- trigonal GaB3As3Sb (space group P3m1, trigonal): hybrid DFT (HSE06) calculated smallest direct gap 0.972 eV, hole mass (harmonic mean over directions) 0.246 m_e
- monoclinic Au-Cu-Ag compound Au3CuAg2 (space group C2/m, monoclinic), uniaxial [010] strain of +1.5%: r2SCAN+SOC density of states within about 0.2 eV of the Fermi level 0.264 states/eV per atom
- trigonal InMnVF6 (indium manganese vanadium fluoride) (space group P312, trigonal): LDA+U calculated band gap 1.7 eV
- tetragonal Ir-Pd-Ga compound Ir2PdGa3 (space group P4/mmm, tetragonal): DFT (PBEsol) lowest optical phonon at the zone centre (negative if imaginary) 53.85 cm⁻¹, resistivity from phonons at 300 K (in the basal plane) 16.18 μΩ cm, resistivity from phonons at 300 K (along c) 12.91 μΩ cm, electron-phonon coupling constant λ 0.466, electrons' mean free path at 300 K 10.26 nm
- NbTa2C2 (space group R-3m): PET-OMAD-S (machine-learned potential) bulk modulus 242 GPa
- rhombohedral InGa3P2As2 (space group R3m, rhombohedral): DFT (r2SCAN) lattice constant a 4.002 Å, lattice constant c 39.51 Å, density 4.871 g/cm³, mean distance to the nearest neighbour 2.430 Å
- tau-MnAl (space group P4/mmm, tetragonal), (110) plane strained biaxially by -0.8%: HSE03 (remark: doubtful; without LO-TO splitting) highest zone-center phonon 274 cm-1
- monoclinic BaNbP2O8 (space group C2/m, monoclinic): hybrid DFT (HSE06) lowest optical phonon at the zone centre (negative if imaginary) 55.78 cm⁻¹
- monoclinic Pb4Cd2Se3STe2 (space group Cm, monoclinic): DFT (r2SCAN) density 7.679 g/cm³, mean distance to the nearest neighbour 2.977 Å, lattice constant a 22.44 Å, lattice constant b 4.314 Å, lattice constant c 7.474 Å, β of the conventional cell 109.4 °
- tetragonal Mg3BeN2O (space group P4/mmm, tetragonal): DFT (r2SCAN) volume 10 Å³/atom
- orthorhombic Rh-Al compound Rh3Al5 (space group Cmm2, orthorhombic): hybrid DFT (HSE06) (remark: doubtful: it includes the strain energy of another functional's geometry) formation energy -0.8 eV/atom
- monoclinic Sr4Au2AsP (space group P2/m, monoclinic): HISS volume 33 Å³/atom
- cubic SiN2 (space group Pa-3, cubic), uniaxial [111] strain of -1%: r2SCAN+D3(BJ) calculated band gap 5.8 eV
- monoclinic I2Br (space group C2, monoclinic), uniaxial [010] strain of +3%: HSE06+D3 (remark: doubtful: it relaxed to a cell whose proportions differ from the given one's by over 8%) volume 46 Å³/atom
- tetragonal Hf2CuGe (hafnium copper germanide) (space group P4/mmm, tetragonal): DFT (r2SCAN) lowest optical phonon at the zone centre (negative if imaginary) 83.56 cm⁻¹
- orthorhombic Y2AlSi2 (yttrium aluminum silicide) (space group Immm, orthorhombic), (001) plane strained biaxially by -1%: SCAN+rVV10 density of states within about 0.2 eV of the Fermi level 0.435 states/eV per atom
- monoclinic Cu2HgGeS2Te2 (space group C2, monoclinic), (010) plane strained biaxially by +1%: hybrid DFT (HSE06) calculated smallest direct gap 0.734 eV, energy relative to the unstrained cell 1.009 meV/atom, mean in-plane stress, positive in tension 0.669 GPa
- orthorhombic Sr-Ca-Au-Al compound SrCaAuAl (space group Amm2, orthorhombic): hybrid DFT (HSE06) density of states within about 0.2 eV of the Fermi level 0.685 states/eV per atom, mean Fermi velocity 5.007 10⁵ m/s
- cubic CaAlF6 (calcium aluminum fluoride) (space group Fm-3m, cubic), uniaxial [111] strain of +0.75%: hybrid DFT (HSE06) volume 17 Å³/atom
- L12 Mn3Ge (space group Pm-3m), -2.4% uniaxial strain along [001]: hybrid DFT (HSE06) (remark: doubtful; without LO-TO splitting) highest zone-center phonon 230 cm-1
- orthorhombic SnPbGe4 (tin lead germanide) (space group Imm2, orthorhombic): DFT (PBEsol) bulk modulus 51 GPa
- rhombohedral ordered LuTe0.5S0.5 (space group R-3m, rhombohedral): MS0 formation energy -1.5 eV/atom
- tetragonal Pt-Au compound PtAu4 (space group I4/m, tetragonal), (100) plane strained biaxially by +0.75%: DFT (PBEsol) lowest optical phonon at the zone centre (negative if imaginary) 82.72 cm⁻¹
- trigonal Ba2SrAs2 (barium strontium arsenide) (space group P-3m1, trigonal): PET-OMat-S+D3(BJ) (machine-learned potential) (remark: without LO-TO splitting) highest zone-center phonon 144 cm-1
- orthorhombic CdSiPAs (space group I212121, orthorhombic): DFT (r2SCAN) density 4.538 g/cm³, mean distance to the nearest neighbour 2.367 Å, lattice constant a 5.762 Å, lattice constant b 5.844 Å, lattice constant c 10.71 Å, mean distance from the Cd site to its 4 nearest neighbours 2.610 Å
- rhombohedral BaGeO (space group R-3m, rhombohedral): DFT (PBEsol) formation energy -1.5 eV/atom
- rhombohedral InCoF6 (indium cobalt fluoride) (space group R-3, rhombohedral): DFT (PBEsol) density of states within about 0.2 eV of the Fermi level 0.770 states/eV per atom, spin polarisation near the Fermi level -100 %, shear modulus (Hill average) 26.33 GPa, Young's modulus (Hill average) 57.80 GPa, elastic constant C11 50.33 GPa, elastic constant C12 -10.41 GPa
- orthorhombic B4PN3 (space group Imm2, orthorhombic): GFN1-xTB (tight binding) electron effective mass 0.83 m_e
- SrAl2C2 (space group P-3m1): PET-MAD-S 1.6 (machine-learned potential) bulk modulus 114 GPa
- VWO5 (space group Amm2): DFT (PBEsol) (remark: without LO-TO splitting) highest zone-center phonon 737 cm-1
- Ru2CuPtO8 (space group Immm): PET-OMat-S (machine-learned potential) (remark: without LO-TO splitting) highest zone-center phonon 700 cm-1
- tetragonal Rb2CaCl2I2 (space group I4/mmm, tetragonal), 4.5 GPa: DFT (r2SCAN) lattice constant a 5.120 Å, lattice constant c 17.26 Å, density 3.931 g/cm³, mean distance to the nearest neighbour 2.927 Å, shortest distance from Ca to its first shell of neighbours 2.560 Å, longest distance from Ca to its first shell of neighbours 2.560 Å